Simulation summary

| Compound | Symmetry | Method | Result |
|---|---|---|---|
| Ba4GaO | Pmn2_1 | r2SCAN meta-GGA | worst-axis ρ_0λ 83.9 ×10⁻¹⁶ Ω m²; degree of transport spin polarisation -3 % |
| SrCa7Mn7TiO22 | Cm | r²SCAN+U | worst-axis ρ_0λ 267 ×10⁻¹⁶ Ω m²; degree of transport spin polarisation 100 % |
| Ba3Zn3Si2 | Cmcm | r2SCAN meta-GGA | worst-axis ρ_0λ 72.9 ×10⁻¹⁶ Ω m² |
| La4Ge2N | Cmce | r2SCAN meta-GGA | worst-axis ρ_0λ 38.0 ×10⁻¹⁶ Ω m² |